Simulation summary

r2SCAN predicts that a Ga vacancy with added 2 H near the interface of amorphous SiO2 on amorphous InGaZnO4 (2.6 Å into the amorphous InGaZnO4 from interface 1) (remark: one site in one model; a metastable level in HSE06; the glass itself may hold the carrier; includes a wider rearrangement of the stack; the same calculation in HSE06 missed its lab check) has a thermodynamic transition level ε(+1/0) relative to the valence band maximum of amorphous InGaZnO<sub>4</sub> of 1.25 eV.
B3LYP-D4/C-PCM gives the second transition state in the aqueous cleavage of the Si-O bond of Si(OSiH3)2F-OSiH3 (a cluster model of SiO2) by H3PO4 (3 further explicit waters, etchant at 1 mol/L, associative path; at this point: H transfer) a d(Si–O) for the bond to the leaving group of 1.840 Å and an absolute value of the imaginary frequency of 582 1/cm.
HSE06 on r2SCAN+rVV10 geometries gives polar orthorhombic ZrO<sub>2</sub> (No. 29) with Y on 12.5% of cation sites, filling adjacent cation planes perpendicular to the b axis one after another, and compensating vacancies on 3.12% of O sites (stress-free, Zr28Y4O62 cell, uniform polarization reversal through the tetragonal structure) (remark: the polar phase is strongly distorted; includes an atom's hop to another site) a calculated band gap (at the transition state) of 5.44 eV.
r2SCAN predicts that HfO<sub>2</sub>:Ti (Pca2₁, Ti on 6.25% of cation sites) ((111) film at -1% biaxial strain, one quasi-random Hf30Ti2O64 cell, single domain, axis 1 the long one and 3 along the polarization as counted from fluorite) (remark: not checked against measurements) has a C11 of 392 GPa, a C22 of 417 GPa, a C33 of 408 GPa, a C23 of 133 GPa, a C13 of 111 GPa and a C12 of 150 GPa.
r2SCAN gives slip by 1/3[-12-10] on (10-10) in Y in P63/mmc a slip vector magnitude of 3.682 Å.
r2SCAN-D4//PBE0-D3(BJ) gives the gas-phase reaction BCl2(OtBu) → BCl(OtBu) + Cl (remark: not checked against measurements) a BDE at 298 K of 479.3 kJ/mol.
ωB97M(2)//PBE0-D3(BJ) predicts that the gas-phase reaction GaH2(iPr) → GaH3 + propene (remark: the same calculation in ωB97M-V missed its lab check) has a single-step barrier height in enthalpy at 298 K of 134.5 kJ/mol.
optB88-vdW//r2SCAN+rVV10 gives HfCl4 adsorbed on a full inhibitor layer of butylphosphonic acid (bound by BuPO3H2 → PC4H10O3* + H*; 3.8 per nm²) on bare C54-TiSi2(001) (1.57 nm² cell) (remark: not checked against measurements; the slab has a lower form) a molecular adsorption energy (negative if bound) of -1.41 eV.
r2SCAN-D4//ωB97X-D3(BJ) gives dissociative electron attachment to gas-phase IrOI yielding I⁻ and IrO (remark: not checked against measurements; a ground state's spin is unsure) a thermodynamic threshold (T = 0 K) of 0.09 eV.
RPBE//r2SCAN+rVV10 gives the reaction HfBr4* → Hf vacancy + HfBr4(g) at a top Hf atom (originally bonded to already come out onto the surface, 6.3 Å from its site, and has 6 F) on m-HfO<sub>2</sub>(-111) fluorinated to 18.3 F per nm² (in a rebuilt form of the surface, 1.31 nm² cell) (remark: not checked against measurements; a state may be metastable; the surface has many rebuilt forms, and lower ones may exist; the surface is metastable, as it has a lower form) a desorption energy of the etching product of 0.56 eV.
r2SCAN+rVV10 predicts that RuCp2 adsorbed on Si(100)-(2×1), with one NH2 and one H on each dimer, and every NH2 on the same side of the row (coverage 0.85 per nm², intact) has a d<sub>min</sub>(Ru_ads···H_surf), nonbonded of 2.74 Å and a largest Ru-C bond length change upon adsorption of 0.019 Å.
HSE06 gives O interstitial in low-density amorphous InGaZnO<sub>4</sub> (5.53 g/cm³) (at a site where it rests at charge 0 as a peroxide ion, with O bonded to Zn at 1.98 Å, In at 2.17 Å, and O bonded to Ga at 1.99 Å, Zn at 2.05 Å, In at 2.57 Å, Fermi level at the conduction band minimum, against ½O2) (remark: a learned potential made the glass; not checked against measurements, and a related check on crystals missed; a single hole may be bound too weakly; one site in one model) a formation energy of the defect in the -1 charge state of 0.65 eV.
LDA gives t-Hf<sub>0.5</sub>Zr<sub>0.5</sub>O<sub>2</sub>:Sc (P42/nmc) with 12.5% Sc on the cation sublattice and 3.12% charge-compensating V_O on the O sublattice (clamped to the polar phase's (111) plane at +2% biaxial strain, in its own lowest orientation, one quasi-random Hf14Zr14Sc4O62 cell) (remark: the same calculation in r2SCAN+rVV10 missed its lab check; the tetragonal cell is distorted, and is tetragonal only on average) a mean static k value at fixed strain of 29.0, a static permittivity normal to the film at fixed strain, with its fourfold axis at about 55° to the film's normal of 25.2, a minimum principal value of the static relative permittivity tensor at fixed strain of 22.0, an intermediate principal static dielectric constant (strain-clamped) of 29.6 and a highest principal static relative permittivity at constant strain of 35.2.
HSE06 predicts that O vacancy (V_O) in an MIM stack of amorphous SiO<sub>2</sub> with TiN(001) electrodes, 1.7 more O atoms/nm² (10.1 Å from the electrode's outer plane at interface 1, in the amorphous SiO2, at a site bonded to 2 Si, 8.6×10¹³ per cm²) (remark: one site in one model) has a charge state adopted at the electrode's Fermi energy of 0.00 e, a number of electrons the electrode gains from the defect, from Bader analysis of 0.00 and a shortest distance across the vacancy, Si-Si of 2.60 Å.
r2SCAN+rVV10 predicts that 4-atom Ru cluster on the TiN(111) surface terminated with a monolayer of O substituting for the next N layer (lowest heaped or upright form) (remark: its magnetic state differs between methods; an idealized termination) has a d<sub>min</sub>(Ru-Ru) in the cluster of 2.45 Å, a shortest interatomic distance to O in the surface of 2.09 Å, a net Bader charge of the cluster of 1.25 e, a net spin magnetisation of the cluster by Hirshfeld partitioning of 10.0 Bohr magnetons and a binding energy of the cluster to the surface, relative to the free cluster in the same frozen geometry (positive if bound) of 4.13 eV.
r2SCAN+rVV10 predicts that the reaction SiH2* → SiH* + H* (decomposition of an adsorbed fragment; the group's H moves to a surface Ge atom that is two bonds from its site) bridging the two atoms of one dimer (Ge and Sn) on otherwise clean Ge(001)-(2×1) surface (2.56 nm² cell) (remark: the surface rearranged as it relaxed) has a TS distance between the H and Ge atoms that become bonded of 1.88 Å, a TS bond length of the Si–H bond that is cleaved of 1.72 Å and a lower bound on ν‡ (imaginary mode, absolute value) of 125 1/cm.
r2SCAN ΔSCF gives Sn on Hf's site next to Sn on Hf's site in monoclinic HfO2 in P21/c (charge 0, atom: O with 2 Sn at 2.04 to 2.11 Å and 1 Hf at 2.07 Å, 2.0 Å from the defect) (remark: such values missed their lab check) an O 1s BE shift referenced to the same crystallographic site in the pristine host of 0.08 eV, an O 1s core-level binding energy shift relative to the average over O sites in the perfect crystal of -0.17 eV, an O 1s BE shift due to initial-state effects, relative to the same lattice site in the pristine bulk of 0.18 eV and a ΔE<sub>B</sub>(O 1s) due to final-state effects (vs. the same site in the pristine host) of -0.10 eV.
r2SCAN+rVV10 predicts that t-HfO<sub>2</sub>:Ni (P42/nmc) with 3.12% Ni on the cation sublattice and 1.56% charge-compensating V_O on the O sublattice (stress-free, one quasi-random Hf31NiO63 cell) (remark: the tetragonal cell is distorted, and is tetragonal only on average; the cell is held, and may deform if free; the atoms moved further after the cell was relaxed, which leaves some stress) has an effective polar vibrational mode frequency of 165 1/cm.
B2GP-PLYP-D3(BJ)//ωB97X-D3(BJ) predicts that the gas-phase ion-pair dissociation e⁻ + GeCl<sub>4</sub> → GeCl<sub>3</sub>⁺ + Cl⁻ + e⁻ (remark: not checked against measurements) has a thermodynamic threshold (T = 0 K) of 8.71 eV.
transition-state theory on r2SCAN+rVV10 predicts that the etch step *RuO + *Cl → RuOCl(g) (the Ru is an adatom, and takes Cl from the terrace) on Ru(0001) with 1.0 Cl per nm² on its terrace (1.01 nm² cell) (remark: not checked against measurements; a higher saddle may lie on the way; the products lie above the transition state) has a log10[k(25 °C)/s⁻¹] for crossing the barrier of 5.0, a log10[k(250 °C)/s⁻¹] for crossing the barrier of 8.5 and a log10[k(600 °C)/s⁻¹] for crossing the barrier of 10.3.
ωB97X-D3(BJ) predicts that gaseous MoCp(NH2)2⁻ (triplet, anion of: diamido(cyclopentadienyl)molybdenum) (remark: a ground state's spin is unsure) has a minimum Mo–C distance between central atom and ligand of 2.303 Å, a longest centre–ligand distance r<sub>max</sub>(Mo–C) of 2.399 Å, a molybdenum–nitrogen distance (centre to ligand) of 2.051 Å, a ∠(Cp_cent–Mo–N) of 136 degrees and a N–Mo–N angle of 88 degrees.
HSE06-D3//r2SCAN+rVV10 gives BuPO3H2 adsorbed on hydroxylated monoclinic ZrO2(-111), with 4.5 bridging OH per nm² (coverage 0.75 per nm², intact) (remark: not checked against measurements; at best metastable, as a reacted form is lower in r2SCAN+rVV10) an electronic adsorption energy ΔE<sub>ads</sub>, exothermic negative of -2.39 eV.
r2SCAN on r2SCAN+rVV10 geometries predicts that a surface O atom (bonded to H and 3 La; 0.3 Å below the surface's top heavy atom; one of 10 alike) of hydroxyl-covered hexagonal La<sub>2</sub>O<sub>3</sub>(0001) bearing 10.0 OH groups per square nanometer (remark: one of several forms of this termination; the surface is metastable, as it has a lower form) has a Bader charge on O in the ground state of -1.38 e and a spread of the O 1s initial-state shifts across like atoms (highest minus lowest) of 0.62 eV.
HSE06 predicts that H_i near the a-HfO<sub>2</sub>/a-In<sub>3</sub>GaZn<sub>2</sub>O<sub>8</sub> interface (3.0 Å into the amorphous In3GaZn2O8 from interface 1, bonded to 1 O at charge +1, bonded to 1 Ga + 1 In at charge -1) (remark: one site in one model; one charge is only metastable; this method missed its lab check; includes rebonding) has a configuration-coordinate difference ΔQ between the +1 and 0 charge states of 5.5 amu^½ Å.